BaDy<sub>2</sub>S<sub>4</sub> (100) surface in Pnma, terminated by Ba over S by r2SCAN+rVV10 → surface energy 0.8 J/m^2
Cu<sub>3</sub>PSe<sub>4</sub> (110) surface in Pmn2<sub>1</sub>, terminated by CuSe over CuSe and Cu by r2SCAN meta-GGA → surface energy 0.2 J/m^2
B<sub>2</sub>RuY (100) surface in Pnma, terminated by Y over 2 B by r2SCAN meta-GGA → surface energy 2.4 J/m^2
rock-salt LaSb (111) surface in Fm-3m, terminated by half a layer of La over Sb by r2SCAN+rVV10 → surface energy 1.4 J/m^2
AlF<sub>6</sub>Ga (11-20) surface in R-3, terminated by half a layer of F over half a layer of F and F by r2SCAN meta-GGA → surface energy 1.0 J/m^2
gamma-O<sub>2</sub>Te (001) surface, terminated by O over Te by r2SCAN meta-GGA → surface energy 0.6 J/m^2
CuHfSe<sub>3</sub>Tl (010) surface in Cmcm, terminated by half a layer of Tl over 2 Se by r2SCAN meta-GGA → surface energy 0.2 J/m^2
GeN<sub>2</sub>Sr<sub>2</sub> (010) surface in Cmce, terminated by Sr over N by r2SCAN meta-GGA → surface energy 0.7 J/m^2